[GGA-PBEsol] otherwise H-covered Si(110), band of the torsion of SiH bonded to Si (mixed with the bend of H bonded to two Si; one mode per cell) at the reacting site after the step SiH2Cl* → SiH* + HCl(g) (at two bonded surface atoms (Si-SiH2Cl and Si-H)), 1.3 nm² cell (remark: the product may have lower forms): vibrational frequency in the harmonic approximation = 478 cm⁻¹
[RPBE + transition-state theory with a kT/h prefactor] near-interface Si dangling bond (back bonds: 2 Si, 1 O) in SiO₂ on Si(001), 1.2 Å into the Si from interface 1, total charge 0, reaction: Si-H + HF → Si-F + H2 (remark: one path at one site in one model; not checked against measurements): log10 kr (s⁻¹, ZPE-corrected, T = 125 °C) = -19.2, log10 kr (s⁻¹, ZPE-corrected, T = 400 °C) = -5.9
[r2SCAN-D4//ωB97X-D3(BJ)] the gas-phase dissociative ionization e⁻ + SnF2(NH2) → SnF(NH2)⁺ + F + 2 e⁻ (remark: not checked against measurements): reaction threshold energy from thermochemistry at 0 K = 12.12 eV
[transition-state theory on r2SCAN+rVV10] bare Co(0001) surface, reaction [C5H7O2]* + Hf(NMe2)4 → NMe2* + [C5H7O2]Hf(NMe2)3* (Hf(NMe2)4 = tetrakis(dimethylamido)hafnium) at a full inhibitor layer of acetylacetone (enol) (bound by Hacac → C5H7O2* + ½ H2; 2.7 per nm²), in-plane cell area 1.47 nm², pressure of the gas 10 Pa (remark: not checked against measurements; a higher saddle may lie on the way; an unconfirmed saddle; other bonds change too; the product can fall back, so it assumes a further step that takes 1 s; with estimated vibrations): log10 of the net rate per site in s⁻¹ at 150 °C, ignoring competing reactions = -31.8, log10 of the net rate per site in s⁻¹ at 250 °C, ignoring competing reactions = -26.9, log10 of the net rate per site in s⁻¹ at 350 °C, ignoring competing reactions = -25.1
[HSE06 on r2SCAN geometries] amorphous Ga-Zn oxide (Ga:Zn = 1:1), O atom (bonded to 3 Ga; 2.99 Å from the defect) at an O vacancy (charge +2; the missing O was bonded to 2 Ga and 2 Zn; nearest metals Ga at 1.8 Å, Ga at 2.4 Å, Zn at 2.5 Å, Zn at 2.8 Å and Zn at 2.8 Å) (remark: such values missed their lab check; a learned potential made the glass; includes a lasting rearrangement of the glass): ¹⁷O quadrupole coupling constant (C_Q) = 5.82 MHz
[B2GP-PLYP-D3(BJ)//ωB97X-D3(BJ)] gaseous Ga(NEtMe)3, name: tris(ethylmethylamido)gallium (remark: not checked against measurements): IE_ad = 7.10 eV, EA (adiabatic) = 0.04 eV, negative-ion vertical detachment energy = 1.08 eV
[LC-ωPBE-D3(BJ)/SMD//B3LYP-D4 with no outer waters] aqueous conversion of [Ru(C2H3O3)(H2O)4]²⁺ (octahedral, doublet, ligand bound by 1 alcohol OH and 1 carboxyl O, protonated at coordinated alcohol O) to [Ru(C2H4O3)(OH)(H2O)4]²⁺ (octahedral, doublet, ligand bound by 1 carboxyl O, protonated at alcohol O and carboxyl O), balanced by liquid water; ligand, in any protonation state: glycolate (remark: not checked against measurements): standard Gibbs free energy change at 25 °C = 33.5 kJ mol⁻¹
[r2SCAN-D4/SMD//B3LYP-D4 with no outer waters] [Mn(H₂O)₆]^2+ + NH₂OH <=> [Mn(NH₂OH)(H₂O)₅]^2+ + H₂O (aqueous), ligand, in any protonation state: hydroxylamine (remark: the same calculation in ωB97M-V/SMD missed its lab check; the method's mean absolute error on like measurements is 8.8 log units): log K for binding at 25 °C = 1.3
[r2SCAN+rVV10] tetragonal (P42/nmc) ZrO2 with Si on 6.25% of the cation sites, with the dopants filling adjacent cation planes in turn, normal to the polar phase's c axis, stress-free, Zr30Si2O64 cell (remark: this method missed its lab check): tr(ε^S)/3 (static, relative) = 39.6, lowest principal static κ at fixed strain = 21.1, intermediate principal clamped static permittivity ε^S = 44.0, maximum principal value of the clamped static dielectric tensor (constant strain) = 53.6
[r²SCAN] P-doped Σ9 (221)[11̄0] symmetric tilt grain boundary of fcc Rh, A = 0.87 nm² per solute (remark: this method missed its lab check): min E_seg vs. substitutional solute in bulk Rh (E_seg < 0: segregation favored) = -1.75 eV
[PBE0-D3(BJ)] gaseous RuBr3: molecular dipole = 0.24 D, energy of the highest occupied molecular orbital = -7.73 eV, calculated energy difference between the LUMO and the HOMO = 3.09 eV, zero-point energy (ZPE) = 6.3 kJ mol⁻¹, entropy at 298 K and standard pressure = 381 J/(mol K), strongest IR band position (harmonic) = 330 cm⁻¹
[r²SCAN] monoclinic ZrO₂, H at an interstitial site, net spin moment: 1 μB for charge 0, 0 μB for charge -1, metastable defect configuration for charge 0 (remark: one charge is never the lowest (negative U)): total mass-weighted distortion ΔQ (0/-1) = 2.90 amu^½ Å, largest single-atom relaxation between charge states 0 and -1 = 0.51 Å
[scalar-relativistic LDA] two-atom system of uncharged Sr and Nb in free space, pair energy minus the sum of the isolated-atom energies, lowest state found (remark: not checked against measurements): pair interaction energy at an interatomic distance of 0.7 Å = 764.3 eV, pair interaction energy at an interatomic distance of 0.8 Å = 480.6 eV, pair interaction energy at an interatomic distance of 0.9 Å = 307.3 eV, pair interaction energy at an interatomic distance of 1 Å = 197.4 eV, pair interaction energy at an interatomic distance of 1.1 Å = 128.0 eV, pair interaction energy at an interatomic distance of 1.2 Å = 83.30 eV
[r²SCAN] amorphous In-Ga-O with In:Ga = 1:1, O atom (bonded to 1 In and 2 Ga at 1.83 to 2.27 Å), defect-free, melt-quenched sample 3 (remark: such values missed their lab check; a learned potential made the glass): ¹⁷O quadrupole coupling constant (C_Q) = 5.44 MHz, asymmetry parameter of the nuclear quadrupole interaction = 0.73
[GGA-PBEsol] Ruddlesden-Popper Sr4Ti3O10 with 2 Al for Ti and 1 O vacancy in 2 formula units, lowest arrangement found, stress-free, space group Amm2, the ideal Ruddlesden-Popper cell's axes a ≤ b, single domain at 0 K and fixed strain (remark: the same calculation in r2SCAN+rVV10 missed its lab check): dielectric constant along b between fields of ±1 MV/cm = 52.2, field-induced polarization along b at 1 MV/cm = 4.53 μC cm⁻², energy stored per unit volume in a 1 MV/cm field parallel to b = 2.22 J/cm³
[CCSD(T)//ωB97X-D3(BJ)] gas-phase dissociation LaMe2 → LaMe + CH3 (remark: not checked against measurements): bond strength (BDE, 0 K) = 2.39 eV
[PBE0-D3(BJ)//ωB97X-D3(BJ)] reaction InO(OH)(g) + e⁻ → InO(g) + OH⁻(g) (remark: not checked against measurements): reaction threshold energy from thermochemistry at 0 K = 1.26 eV
[r2SCAN+rVV10] clean TiN(100) surface, H2O adsorbed on a full inhibitor layer of 3-hexyne (bound by hexyne → C6H9* + ½ H2; 2.8 per nm²), in-plane cell area 1.78 nm²: change in the cell's dipole moment on adsorption (positive if its positive end points outward) = 0.11 e Å, ΔΦ = -0.11 eV, ΔE_ZPE of adsorption = 0.11 eV, entropy change on adsorption (harmonic approximation, 250 °C, 1 bar) = -155 J/(mol K)
[r2SCAN+rVV10] adsorption system of NF₃ on hydroxylated Al₂O₃(0001) (α phase), 15.3 bridging OH nm^-2, intact molecule, surface coverage 0.73 nm^-2: net charge of the adsorbed species by Bader partitioning = -0.01 e, change in vacuum level on adsorption = 0.06 eV
[r²SCAN] a stack of monoclinic HfO2(001) between TaC(001) electrodes, interface 1 (remark: one small model of the interface; the same calculation in HSE06 failed its lab check): metal–dielectric conduction band offset (CBO) relative to EF = 0.58 eV
[PBE0-D3(BJ)//ωB97X-D3(BJ)] the gas-phase dissociative ionization e⁻ + MnOF → MnF⁺ + O + 2 e⁻ (remark: not checked against measurements): reaction threshold energy from thermochemistry at 0 K = 12.01 eV
[CCSD(T)//ωB97X-D3(BJ)] the gas-phase dissociative ionization e⁻ + GaH3(SMe2) → GaH3⁺ (as loosely held pieces) + Me2S + 2 e⁻ (remark: not checked against measurements): reaction threshold energy from thermochemistry at 0 K = 11.02 eV
[r²SCAN] monoclinic HfO₂, interstitial O, charge 0, on the O site with 3 Hf at 2.04 to 2.14 Å, atom: Hf with 8 O at 2.07 to 2.29 Å, 2.2 Å from the defect: net Bader charge on Hf in the ground state = 2.65 e, Δq_Bader(Hf) relative to the pristine bulk = 0.00 e
[r²SCAN] P on Si's site with added H near the interface of HfO2/SiO2 on Si0.75Ge0.25(001) strained to Si, 3.1 Å inside Si₀.₇₅Ge₀.₂₅ from interface 1, the top Si₀.₇₅Ge₀.₂₅ (001) surface capped by SiO₂ (remark: one site in one model; its depth differs with its charge; not checked against measurements): Eb(H) at constant q = +1 (vs. free H atom, Eb > 0 means bound) = 0.91 eV
[rev-vdW-DF2] germanium ad-atom on a single freestanding sheet of 2H-phase MoS₂ (remark: such values missed their lab check): (+2/+1) charge transition level above the VBM = 0.00 eV, (+2/+1) charge transition level below the CBM = 1.72 eV, (+2/+1) charge transition level relative to the vacuum level = -6.16 eV, (+1/0) charge transition level above the VBM = 0.86 eV, donor ionization energy (+1/0) = 0.87 eV, (+1/0) charge transition level relative to the vacuum level = -5.30 eV
[rev-vdW-DF2] NiCp(NO) adsorbed on Ni/Si-terminated NiSi(010) (axes b < a < c) (remark: this method missed its lab check): surface binding energy of the adsorbate, Eb (negative if bound) = -2.83 eV, formation energy with Ni(s), CH₄(g), NH₃(g), H₂O(g) and H₂(g) as reference species = 6.36 eV
[ωB97M-V//ωB97X-D3(BJ)] gas-phase dissociation SnHMe⁻ → SnH⁻ + CH3 (remark: not checked against measurements): dissociation energy (T = 0 K) = 2.13 eV
[HSE06 on r2SCAN geometries] AlN (space group P63mc), recoiling Al atom, wurtzite structure, bonded to 4 N, 192-atom cell at 0 K, kicked along [0.91 -0.22 -0.69 -1], 48° from pointing at a bonded neighbour, on a line that passes 0.9 Å from the N atom 4.3 Å ahead, one trajectory after a recoil of 42.8 eV (remark: not checked against measurements): stored energy of the relaxed damage = 11.34 eV
[ωB97M(2)//PBE0-D3(BJ)] gas-phase reaction Al(nBu)Cl2 → AlCl2 + nBu (remark: not checked against measurements): bond dissociation enthalpy (BDE) at 298 K = 340.0 kJ mol⁻¹
[r2SCAN+rVV10] one In atom on a suspended 1H-MoS₂ monolayer having a single upper-face S vacancy, with 4% biaxial tensile strain, landing site for approach from below: QB(In) = 0.72 e, atomic moment of indium by Hirshfeld analysis = 0.00 μB, total spin magnetic moment = 1 μB, d_min(In–S) = 2.83 Å, d_min(In–Mo) = 3.56 Å
[r2SCAN+rVV10//rev-vdW-DF2] N₂ on Si-terminated tetragonal MoSi₂(112) with 16.9 preadsorbed Si atoms/nm², slab cell with a surface area of 1.24 nm² (remark: the same calculation in rev-vdW-DF2 missed its lab check on clean surfaces; the surface itself rearranges; the layer rearranges into a lower form than its reference; the layer has a lower arrangement that the search missed): surface binding energy of the adsorbate, Eb (negative if bound) = -0.14 eV, change in adsorption energy relative to the clean surface (positive = weaker binding) = -0.02 eV
[CCSD(T)//PBE0-D3(BJ)] gas-phase reaction Sb(SiMe3)3 + NH3 → Sb(SiMe3)2(NH2) + SiHMe3 (remark: not checked against measurements): ΔH(298 K) of reaction = 82.8 kJ mol⁻¹